First-principles data

Zn5SeTe4 [I-4m2]
functional: DFT-r2SCAN
hole conductivity effective mass (directional harmonic mean): 0.250 m_e
Hill shear modulus: 25.93 GPa
VRH-averaged elastic modulus E: 66.76 GPa
elastic constant C11: 93.25 GPa
elastic constant C12: 23.20 GPa

Rb2MgCdF6 [Fm-3m], (001) plane strained biaxially by +1%
functional: DFT-PBEsol
remark: doubtful: two programs disagree under PBEsol
hole conductivity effective mass (directional harmonic mean): 7.032 m_e